First-principles data

At the PET-OMAD-S (machine-learned potential) level, 2H-copper gallium oxide (+0.5% (11-20) biaxial strain) shows an E(ε) − E(0) of 0.655 meV/atom and an average in-plane stress (tensile positive) of 1.901 GPa. According to DFT (PBEsol), In2Al2N3P in Pmm2 (+2.25% biaxial strain in the (001) plane, other dimensions held) has an average DOS within approximately ±0.2 eV of the Fermi level of 0.082 states/eV per atom, an E(ε) − E(0) of 12.75 meV/atom and an average in-plane stress (tensile positive) of 6.000 GPa.